Computed values

[r2SCAN] ScAlB₃ (R3̄m): energy of formation = -0.55 eV per atom
[r2SCAN] ScHf3Zr2 (P-62m), (10-11) surface: surface energy = 2.04 J/m²
[r2SCAN] Cu2NiO2 (C2/c): volume = 12.4 Å³ per atom
[r2SCAN] Fe6Al2B (P-62m), (10-10) surface: surface energy = 2.04 J/m²